{"compound": "rhombohedral Zr2Al2Si2C5", "space_group": "R-3m, no. 166", "method": "r²SCAN", "lattice constant a [Å]": 3.281, "lattice constant c [Å]": 40.60}
{"compound": "rutile GeO2", "space_group": "P42/mnm", "system": "(100) surface, 8.9 Å film", "experiment": "bulk GeO2 (rutile, P42/mnm): band gap 4.6 eV", "method": "HSE06@PBE", "computed smallest direct gap [eV]": 4.037}
{"compound": "(001) orthorhombic PdNi2P surface", "space_group": "Cmcm, no. 63", "system": "9.7 Å film", "method": "r2SCAN+rVV10", "density of states within about 0.2 eV of the Fermi level [states/eV per atom]": 0.543}
{"compound": "(110) tetragonal Zr2TiNb2N5 surface", "space_group": "I4mm, no. 107", "system": "8.8 Å film", "method": "HSE06", "computed band gap [eV]": 0.0}
{"compound": "Zr3TiSe4", "space_group": "Fdd2", "method": "r²SCAN", "volume [Å³/atom]": 19}
{"compound": "tetragonal CoNi3Cu2Al6", "space_group": "P4mm, no. 99", "system": "Hg atom occupying an Al lattice site (Hg(Al)) (site 2 of 6), 16.7% Hg", "method": "PBEsol+DMFT", "largest lasting moment of a d shell in the paramagnet [μB]": 0.265, "largest instantaneous moment of a d shell [μB]": 1.347}
{"compound": "trigonal Hf2ZrW3N6", "space_group": "P3, no. 143", "method": "BEEF-vdW", "density of states within about 0.4 eV of the Fermi level [states/eV per atom]": 0.174, "energy of mixing from HfWN2 and ZrWN2 in the P-6 structure [meV/atom]": 1.467}
{"compound": "tetragonal Cs2HfBrI5", "space_group": "I4mm, no. 107", "system": "neutral Hf self-interstitial (Hf(i)), 36-atom cell", "method": "DD-r2SCANH", "remark": "doubtful", "computed widest gap near the Fermi level [eV]": 1.206, "computed gap between filled and empty levels [eV]": 1.206}